{"compound": "MgAuAl2", "space_group": "Cmcm", "method": "DFT-PBEsol", "density [g/cm³]": 6.40, "states at Fermi level [per eV per atom]": 0.32}
{"compound": "CaCdAsH", "space_group": "P3m1", "method": "DFT-r2SCAN", "density [g/cm³]": 4.69, "cohesive energy [eV/atom]": 2.74}
{"compound": "Rb2PbCr2O8", "space_group": "R-3m", "method": "r2SCAN+rVV10", "density [g/cm³]": 4.98, "energy above competing phases [meV/atom]": -12, "cohesive energy [eV/atom]": 4.71}
{"compound": "rubidium tantalate", "space_group": "Amm2", "method": "DFT-r2SCAN", "density [g/cm³]": 7.87, "energy above competing phases [meV/atom]": 21, "cohesive energy [eV/atom]": 6.28}